When iPrOH adsorbed on bare Co(0001) (molecular adsorption, coverage 1.19 nm⁻²) is calculated with r²SCAN+rVV10, the shortest bond from adsorbate O to surface Co is 2.14 Å and the largest change in C-O bond length on adsorption is 0.029 Å.
We ran r²SCAN+rVV10 on HCHO adsorbed on a bare CoSi2(111) slab with a Si-Co-Si surface trilayer (molecular adsorption, coverage 0.91 nm⁻²) and found that its shortest bond from adsorbate O to surface Co is 2.02 Å, its shortest bond from adsorbate C to surface Si is 1.99 Å, its shortest bond from adsorbate O to surface Si is 1.74 Å, its largest change in C-O bond length on adsorption is 0.259 Å and its largest change in C-H bond length on adsorption is -0.018 Å.